First-principles data

HSE06 run on O vacancy with added Cl near the interface of nitrided SiO2 on the polar faces of 4H-SiC, d = 0.9 Å into nitrided a-SiO₂, interface 1 (4H-SiC Si face, (0001)) (remark: one site in one model) finished: total spin magnetic moment (q = -1) = 0.00 Bohr magnetons, shortest bond length of the Cl atom, to Si, charge state -1 = 2.045 Å, IAO charge of the Cl atom, charge state -1 = -0.26 e
HSE06 run on O vacancy near the interface of orthorhombic Hf₀.₅Zr₀.₅O₂(100) on amorphous Al₂O₃, d = 2.1 Å from interface 2 into the orthorhombic Hf₀.₅Zr₀.₅O₂ layer, nearest neighbours 1 Hf, 2 Zr (remark: one site in one model) finished: total spin magnetic moment (q = -1) = 1 Bohr magnetons, shortest Zr-Zr distance across the vacancy in charge state -1 = 3.26 Å, Hirshfeld spin moment of the Zr atom carrying the most spin, charge state -1 = 0.27 Bohr magnetons
HSE06 run on Ge_3≡Ge• plus OH near the Ge(001) interface with GeO₂, d_int = 1.4 Å (in Ge, from interface #2) (remark: one site in one model; the passivant also bonds to other atoms; its depth differs with its charge) finished: total spin magnetic moment (q = 0) = 0.00 Bohr magnetons
HSE06 run on Fe on In's site near the interface of amorphous HfO2 on amorphous In3GaZn2O8, 0.7 Å into the amorphous In3GaZn2O8 from interface 2, at a site bonded to 6 O (remark: one site in one model) finished: total spin magnetic moment (q = +2) = 3 Bohr magnetons, shortest bond length of the Fe atom, to O, charge state +2 = 1.695 Å, IAO charge of the Fe atom, charge state +2 = 1.71 e, Hirshfeld spin moment of the Fe atom carrying the most spin, charge state +2 = 2.60 Bohr magnetons
HSE06 run on W on Zn's site with added H near the interface of amorphous Al2O3 on amorphous InGaZn4O7, 2.7 Å into the amorphous InGaZn4O7 from interface 1 (remark: one site in one model) finished: total spin magnetic moment (q = +4) = 1 Bohr magnetons, Hirshfeld spin moment of the W atom carrying the most spin, charge state +4 = 0.77 Bohr magnetons
HSE06 run on F interstitial near the amorphous HfO₂/amorphous InGaZn₄O₇ interface, amorphous HfO₂ layer, 4.6 Å away from interface 1, bonded to 2 hafnium atom(s) when the charge is +1 and 3 when it is -1 (remark: one site in one model; its depth differs with its charge) finished: total spin magnetic moment (q = +1) = 0.00 Bohr magnetons, shortest bond length of the F atom, to Hf, charge state +1 = 2.125 Å, IAO charge of the F atom, charge state +1 = -0.49 e
HSE06 run on N on O's site near the interface of amorphous SiO2 on amorphous InGaZnO4, 1.3 Å into the amorphous InGaZnO4 from interface 1, at a site bonded to 1 Ga + 2 In (remark: one site in one model) finished: total spin magnetic moment (q = +1) = 0.00 Bohr magnetons, shortest bond length of the N atom, to O, charge state +1 = 1.567 Å, IAO charge of the N atom, charge state +1 = -0.58 e
HSE06 run on Si dangling bond (backed by two Si and one O) with added CH3 near the interface of SiO2 on Si0.75Ge0.25(001) strained to Si, located in Si₀.₇₅Ge₀.₂₅, interface 2 at a distance of 0.8 Å (remark: one site in one model; its depth differs with its charge) finished: total spin magnetic moment (q = 0) = 0.00 Bohr magnetons